ZrO2:Y,Si (antipolar Pbca, Y = 12.5% of cations, Si = 6.25% of cations, compensating V_O = 3.12% of O sites) (stress-free, Zr26Y4Si2O62 SQS supercell, one configuration) was studied in r2SCAN meta-GGA (remark: not checked against measurements), where its pseudocubic short-axis length equals 5.091 Å, its intermediate axis length of the pseudocubic unit cell equals 5.137 Å and its largest pseudocubic lattice parameter equals 5.265 Å.

Within r2SCAN-D4//ωB97X-D3(BJ), the reaction WOS2(g) + e⁻ → WS2⁻(g) + O(g) (remark: not checked against measurements) is found to have a 0 K thermochemical threshold energy of 4.23 eV.

Within r2SCAN-D4//ωB97X-D3(BJ), the gas-phase ion-pair formation e⁻ + HfCl2(NH2) → HfCl(NH2)⁺ + Cl⁻ + e⁻ (remark: not checked against measurements) is found to have a 0 K thermochemical threshold energy of 8.62 eV.

the reaction RuO4(g) + 4 CH3CH(CH3)OH(g) → Ru(s) + 4 CH3C(CH3)O(g) + 4 H2O(g) was studied in r2SCAN+rVV10//rev-vdW-DF2 (remark: this method missed its lab check, putting depositions too far uphill), where its electronic contribution to the reaction energy equals -3.76 eV, its Gibbs free energy of reaction at 200 °C and 1 bar partial pressure of each gas equals -6.57 eV, its Gibbs free energy of reaction at 300 °C and 1 bar partial pressure of each gas equals -7.10 eV and its Gibbs free energy of reaction at 400 °C and 1 bar partial pressure of each gas equals -7.63 eV.

gaseous CH3CH2OCH2CH2 was studied in ωB97M-V//ωB97X-D3(BJ) (remark: not checked against measurements), where its adiabatic electron affinity (anion is a weakly bound complex of fragments) equals 1.13 eV.

SiH2Cl2 on a Ge(100)-(2×1) slab whose dimer atoms each carry one Cl (non-dissociative adsorption, θ = 0.78 nm⁻²) was studied in r2SCAN+rVV10 (remark: not checked against measurements), where its energy of adsorption, negative when adsorption is favorable equals -0.25 eV.

Within r2SCAN ΔSCF on r2SCAN+rVV10 geometries, a C atom (bonded to 3 H and C; C-C 1.52 Å) of intact adsorbed GaEt3 on bare, unpassivated (110) RuAl (surface concentration Γ = 1.00 nm⁻²) (remark: its lab check passed, but had no case like this; partly dissociated, with a bond stretched by over 18%; at best metastable, as a reacted form is lower) is found to have a C 1s binding energy (referenced to the Fermi level, calibrated to one measured line) of 284.41 eV.

the reaction hfac* + H2O* → Hhfac* + OH* on Rh(111) (Hhfac: hexafluoroacetylacetone (enol), hfac: hexafluoroacetylacetonate) was studied in rev-vdW-DF2 (remark: not checked against measurements), where its ΔE of reaction with adsorbates at infinite separation equals 0.04 eV.

Within r2SCAN-D4//ωB97X-D3(BJ), the gas-phase dissociative ionization e⁻ + SnMeCl2 → SnCl2 + CH3⁺ + 2 e⁻ (remark: not checked against measurements) is found to have a 0 K thermochemical threshold energy of 11.06 eV.

the gas-phase reaction ScCl2(hmds) → ScCl2 + hmds (hmds: bis(trimethylsilyl)amido) was studied in PBE0-D3(BJ), where its R(Sc-N_LG) in the reactant, LG = leaving group equals 1.978 Å, its summed Wiberg-Mayer bond order to the departing ligand equals 0.84, its relaxed force constant of the bond that breaks equals 228 N/m, its q_Bader(LG), reactant (LG = leaving group) equals -0.55 e and its electronic dissociation energy to frozen fragments equals 529 kJ/mol.

the gas-phase dissociative ionization e⁻ + AuMe(PMe3) → Au(PMe3) + CH3⁺ + 2 e⁻ was studied in ωB97M-V//ωB97X-D3(BJ) (remark: not checked against measurements), where its 0 K thermochemical threshold energy equals 13.02 eV.

Within r2SCAN+rVV10, the etch step (*O)2Si(CH3)2 + HCl(g) → (*O)2SiCl(CH3) + CH4(g) (HCl replacing CH3) on amorphous SiO2 with 4.1 Si-CH3 per nm² (at the Si that starts bonded to O at 1.64, O at 1.65, C at 1.84 and C at 1.85 Å, whose 1.84 Å bond breaks, 1.45 nm² cell) (remark: not checked against measurements; may include the release of crowding strain; one patch of a glass that a learned potential made; one site of one small amorphous model) is found to have a ΣE(isolated products) − ΣE(isolated reactants) of -1.31 eV, a reaction energy ΔEr (free reactants to adsorbed products, desorption excluded) of -1.52 eV and a desorption energy E_des of the volatile product of 0.20 eV.

Within HSE06 on r2SCAN geometries, a Zn atom (bonded to 6 O; to 5 O without the defect; 3.54 Å from the defect) at an O vacancy (charge 0; the missing O was bonded to 2 In, 1 Ga and 1 Zn; nearest metals Ga at 1.6 Å, In at 1.8 Å, Zn at 2.3 Å, In at 2.7 Å and In at 3.5 Å) in amorphous In-Ga-Zn-O (In:Ga:Zn = 5:1:6) (remark: such values missed their lab check; a learned potential made the glass) is found to have a ⁶⁷Zn quadrupole coupling C_Q (eQV_zz/h) of -22.9 MHz.

Within DFT (PBEsol), Al self-diffusion along the Σ13 (510)[001] symmetric tilt grain boundary in fcc Al (remark: the same calculation in r2SCAN missed its lab check) is found to have a Q = E_f + Em along [001] (E_f = 0 if no defect must form) of 0.17 eV, a Q = E_f + Em along [1-50] (E_f = 0 if no defect must form) of 1.00 eV and an activation energy difference relative to bulk diffusion, along the easiest direction of -1.22 eV.

Within DFT-LDA, wurtzite AlN with Mg on 12.5% of the cation sites and Ge on 12.5% of the cation sites (stress-free, one quasi-random Al36Mg6Ge6N48 cell) is found to have a basal-plane static dielectric constant at fixed strain of 8.49 and a clamped static relative permittivity along the c axis of 9.87.

Within ωB97M-V/SMD//B3LYP-D4 with no outer waters, aqueous [Zr(H2PO4)(OH)(H2O)6]²⁺ (dodecahedral, singlet, ligand bound by 1 phosphoryl O, protonated at phosphoryl O ×2; ligand, in any protonation state: phosphate) is found to have a HOMO energy of -11.204 eV, an orbital energy of the possibly diffuse LUMO of 0.336 eV, an implicit-solvent free energy of solvation of -1079.6 kJ/mol and a dipole moment (origin at the center of mass) of 24.41 D.

the removal of one bromine atom from an isolated BrCN molecule to leave CN (parent molecule: cyanogen bromide) was studied in ωB97M-V//ωB97X-D3(BJ) (remark: not checked against measurements), where its BDE(0 K) equals 3.95 eV.

the gas-phase reaction Ge(NMe2)2(OiPr)2 → Ge(NMe2)2(OiPr) + OiPr was studied in a collision-limit estimate on ωB97M(2)//PBE0-D3(BJ) (remark: not checked against measurements), where its upper limit of log10 k∞ (k∞ in s⁻¹) at 200 °C equals -23.0, its upper limit of log10 k∞ (k∞ in s⁻¹) at 300 °C equals -15.2 and its upper limit of log10 k∞ (k∞ in s⁻¹) at 400 °C equals -9.8.

Within PW6B95-D3(BJ) on a saddle from the learned potential OrbMol-v2, gas-phase NH3 activation by RuCl4 through oxidative addition to yield RuH(NH2)Cl4 (remark: not checked against measurements; DFT didn't confirm this saddle; a ground state's spin is unsure) is found to have a transition-state electronic energy relative to the separated reactants (triplet path) of 219.9 kJ/mol.

the removal of one fluorine atom from an isolated FeF(CO) molecule to leave Fe(CO) was studied in r2SCAN-D4//ωB97X-D3(BJ) (remark: not checked against measurements; a ground state's spin is unsure), where its BDE(0 K) equals 5.75 eV.

Within TASK on r2SCAN geometries, Ia-3 In2O3 with 4.8×10²⁰ Al atoms/cm³ occupying 1.56% of the In positions (ordered neutral dopants, site CN = 6 (O neighbors), undoped-host lattice (r2SCAN), site sym. -3, w/o SOC) (remark: not checked against measurements; another form is close in energy, and other methods may prefer it) is found to have a free-carrier-to-dopant ratio n_free/N_dop (carriers in host bands) of 0.00.

N at the Σ11 (332) symmetric tilt grain boundary about [1-10] in bcc Mo (A = 0.93 nm² per solute) was studied in RPBE (remark: only its sign in r2SCAN was checked against measurements), where its effect of solute on work of separation, per solute atom, Rice-Wang (positive = cohesion-enhancing, negative = embrittling), ground-state solute site on either fracture surface equals -0.30 eV.

The reaction O-H* + ZrCp(NMe2)3 → O-Zr(C5H5)(NMe2)2* + HNMe2 (first ligand exchange) on amorphous HfO2 with 6.7 OH per nm² (1.19 nm² cell) was studied in ωB97M-V//r2SCAN+rVV10 (remark: not checked against measurements; one patch of a glass that a learned potential made; other bonds change too), where its energy change on going from the separated reactants to the separated products equals -1.49 eV, its E(adsorbed products) − E(separated reactants), before desorption equals -2.18 eV and its desorption energy of the gas-phase product equals 0.69 eV.

Within RPBE on r2SCAN+rVV10 geometries, a shorted capacitor of tetragonal (P4mm) KNbO3 (001) between TiC(001) electrodes (17 cation planes thick, ending in NbO2, rock-salt TiC strained to fit the film, abrupt single-domain model) (remark: the same calculation in r2SCAN+rVV10 missed its lab check; the electrode is strained by up to 8.1%; sensitive to the k-mesh; carriers spilled into the film in r2SCAN+rVV10, so barriers and fields reflect a pinned band edge, not the interface; includes any change in the interface's bonding) is found to have an electron barrier change ΔΦn upon polarization switching (away from the electrode minus toward it) of 0.31 eV.

Within PBEsol + Kubo-Greenwood, randomly located oxygen interstitial defects (O_i) in NiSi (Pnma) (3.1 defects per 100 lattice sites, static lattice, directionally averaged) (remark: not checked against measurements; a cell changed shape, which a film might not allow) is found to have a residual resistivity ρ0 of 53.2 μΩ-cm and a specific residual resistivity of the defects ρ0/c of 17 μΩ cm per % of sites.

Within r2SCAN meta-GGA, wurtzite ZnO co-doped with Na (4.17% of cation sites) and B (4.17% of cation sites) (stress-free, Zn44Na2B2O48 SQS supercell, one configuration) (remark: not checked against measurements) is found to have an a-axis lattice constant of 3.213 Å and a lattice constant c of 5.184 Å.

the reaction TiCl2* → TiCl* + Cl* on Si-terminated C49-TiSi2(021) (axes a < c < b) was studied in optB88-vdW//rev-vdW-DF2 (remark: the same calculation in rev-vdW-DF2 missed its lab check), where its barrier height from the adsorbed reactant to the transition state equals 0.27 eV.

NH on Ir(111) in the presence of 5.8 nm⁻² of preadsorbed NH (simulation cell of 1.03 nm² in the surface plane) was studied in RPBE//rev-vdW-DF2 (remark: the same calculation in rev-vdW-DF2 missed its lab check on clean surfaces), where its formation energy referenced to gas-phase NH3 and H2 equals 1.24 eV and its change in adsorbate binding energy from the clean surface (positive = weakened, negative = strengthened) equals 0.94 eV.

B on N's site in wurtzite AlN (P63mc) (charge -2) was studied in DFT (PBEsol), where its nearest-neighbor B–Al distance (3 Al atoms) equals 1.92 Å, its B–Al stretching force constant for the 3 nearest Al neighbors equals 14.9 eV/Å², its 4th shortest B–Al interatomic distance equals 1.98 Å and its spring constant along the line from boron to the 4th closest aluminum atom equals 11.0 eV/Å².

Ti solute atom in the Σ9 (221)/[1-10] symmetric tilt GB of face-centred cubic Cu (A = 0.77 nm² per solute) was studied in RPBE (remark: the same calculation in r2SCAN missed its lab check), where its energy change on moving the solute from a substitutional site in bulk Cu to the most stable segregation site equals -0.16 eV.

Within PBE0-D3(BJ)/SMD//B3LYP-D4 with no outer waters, the aqueous conversion of [Cu(NH3)(H2O)2]⁺ (distorted T-shaped, singlet) to [Cu(NH3)(H2O)3]⁺ (tetrahedral, singlet) (H₂O(l) used to balance the equation) (remark: not checked against measurements) is found to have a standard Gibbs free energy change at 25 °C of 12.8 kJ/mol.

An ordered monolayer of the alkene C8H7F9 (Si-H* + R-CH=CH2 → Si-CH2CH2R*, R = 1H,1H,2H,2H-perfluorohexyl) on Si(100)-(2×1), with one H on each dimer atom (3.38 molecules per nm², 2 per cell) was studied in optB88-vdW on rev-vdW-DF2 geometries (remark: not checked against measurements), where its ΔE_rxn per molecule (vs uncoated surface + gas, negative if favourable) equals -2.16 eV.